[HSE (33% exact exchange) defect energies in mass action] CuI, doped with 10^15 cm⁻³ Zn, grown at 200 °C with anion share 0.85 (remark: an upper limit): log₁₀ of the charge carried by compensating defects in e per cm³ = 12
[PBE-D3(BJ)] SiO2 molecular sieve with the ATO structure at 1 bar and 345 K: framework energy relative to the quartz phase = 8.5 kJ/mol per T
[our DFT code (r²SCAN)] GaSb containing 10^18.1 Si atoms/cm³, grown at 520 °C and anion richness 0 (0 = anion-poor, 1 = anion-rich) (remark: an upper limit): log₁₀ of the charge carried by compensating defects in e per cm³ = 12
[r2SCAN meta-GGA] trigonal ZnRe2O8 (P-3m1): net magnetization = 0.00 μB/atom
[VASP (PBEsol)] Si, doped with 10^18.5 cm⁻³ Ga, grown at 1100 °C: log10 of the hole concentration in cm⁻³ = 18.42, acceptor ionization energy = 0.0362 eV, log₁₀ of the charge carried by compensating defects in e per cm³ = 12.66, supersaturation expressed as a chemical potential difference = -0.614 eV
[HSE06+D3] tetragonal NaN3 (P4/mbm): E_f = -0.02 eV/atom [measured: NaN3 (R-3m): formation enthalpy 21.71 kJ/mol (298 K)]
[HSE06+D3] orthorhombic MgIn2Se4 (Imma): E_f = -0.88 eV/atom
[r2SCAN meta-GGA] GaAs: GaAs with 1 As, 1 Zn and 1 H added, and 2 Ga removed, in charge state −2, structure e239ca: total energy change from the initial state = -1.10 eV
[r²SCAN+rVV10] monoclinic Lu3SbS6 (C2/c): E_f = -1.80 eV/atom
[the study of doping limits (r²SCAN+rVV10, against HSE06's band edges)] RbLuSe2 (R-3m): p-type Fermi-level pinning energy above the valence-band maximum = -0.68 eV, upper limit of the Fermi level under n-type doping, measured down from the CBM = -0.77 eV
[r2SCAN meta-GGA] ThCr2Si2-type SrCo2Si2 (001), non-spin-polarized: surface energy σ = 1.16 J/m2
[r2SCAN meta-GGA] rhombohedral NaTa(BO3)2 (R-3): net magnetization = 0.00 μB/atom